Simulation summary

compound	symmetry	case	method	remark	result
Ag5Al3	C2/m, No. 12	-	r2SCAN	-	theoretical density 7.82 g/cm^3; energy relative to competing phases 19 meV atom⁻¹; cohesive energy 3.17 eV/atom; N(EF) 0.24 per eV per atom
Sr4Al2O6(O2)	P1, No. 1	-	r2SCAN	-	incompressibility 64 GPa
AgInTeS	I212121	-	at 0 K, r2SCAN	-	maximum clamped Pockels coefficient r^S 5.45 pm/V; maximum clamped n³r/ε (ε along the applied field) 11.01 pm/V; maximum clamped electro-optic figure of merit n³r 127.0 pm/V
SrCaTiNbO6	F-43m, No. 216	-	G0W0@r2SCAN	-	band narrowing at EF from r2SCAN to G0W0 7 %; occupied bandwidth from G₀W₀ on top of r²SCAN 0.57 eV; G0W0 quasiparticle weight at the Fermi level (r2SCAN starting point) 0.602
La3V2N6	I4/mmm, No. 139	-	r2SCAN	-	incompressibility 163 GPa
Ca4RhAu	C2/c, No. 15	-	r2SCAN, for the best-conducting or the mean polarisation	above a zero of ε1 at 4.04 eV that is too damped to count	energy of the first plasmon for the polarisation of highest conductivity or averaged over polarisations 9.53 eV
V6GeSi	Pm-3	(210) surface	r2SCAN	-	surface energy per unit area 2.42 J/m^2
Pt2Ge3	Pnma, No. 62	-	r2SCAN, from the Fermi surface	-	average plasma frequency 3.84 eV
MgSbF5	P21/c, No. 14	(10-2) facet	r2SCAN	-	surface energy per unit area 0.32 J/m^2
Hf3O3N2	Cmcm, No. 63	-	DD-r2SCANH with spin-orbit coupling	-	computed Eg 5.24 eV
Ba2TmNbO6	Fm-3m	(100) surface	r2SCAN	-	surface energy per unit area 1.14 J/m^2
K2GdCl5	Pnma, No. 62	-	r2SCAN+rVV10	-	shear modulus G 14 GPa; Young's modulus 36 GPa
chalcopyrite MgGeAs2	-	-	derived from AMSET without the carriers' screening of phonons (r2SCAN's bands fitted to HSE06's, with spin-orbit coupling), and from the phonons' Boltzmann equation (r2SCAN)	-	peak p-type ZT at 600 K with the lattice thermal conductivity scaled from 300 K 0.161
InGa3Te4	I422	-	r2SCAN	-	theoretical density 5.82 g/cm^3; energy relative to competing phases 158 meV atom⁻¹; cohesive energy 2.79 eV/atom
CaMg3O4	Pm-3m, No. 221	-	r2SCAN	-	net spin moment 0.00 μB per atom
MgRhBi	P42/mnm, No. 136	-	r2SCAN+rVV10	-	shear modulus G 44 GPa; Young's modulus 113 GPa
Ca2AuZn2P3	P63/mmc	-	r2SCAN	-	incompressibility 76 GPa
Ba3ZnO4	R-3c, No. 167	-	r2SCAN+rVV10	-	shear modulus G 36 GPa; Young's modulus 94 GPa
AcN	Fm-3m, No. 225	-	HSE06	-	computed min. direct gap 0.50 eV; theoretical density 9.56 g/cm^3
Ba3Ga3Si	Imm2, No. 44	-	r2SCAN	-	shear modulus G 20 GPa; Young's modulus 50 GPa
CaHfBr6	P-31m	-	HSE06	-	computed Eg 3.88 eV
La2SnO5	Pnma, No. 62	-	HSE06	-	formation enthalpy -2.88 eV/atom
Hf2Pt3Zn	P-3m1, No. 164	-	r2SCAN	-	atomic volume 17.1 Å³ per atom
chalcopyrite CdSnAs2	-	temperature: 600	r2SCAN+rVV10	without scattering by electrons	max. principal κL (600 K, BTE, r2SCAN) 3.33 W m-1 K-1; isotropic average of the lattice thermal conductivity tensor at 600 K without isotopic disorder (phonon Boltzmann equation, r2SCAN meta-GGA) 3.32 W m-1 K-1; lattice thermal conductivity κa at 600 K from r2SCAN BTE calculations 3.30 W m-1 K-1; κL along b at 600 K (r2SCAN, phonon BTE) 3.30 W m-1 K-1; κL,c(600 K) from DFT (r2SCAN) + phonon BTE 3.33 W m-1 K-1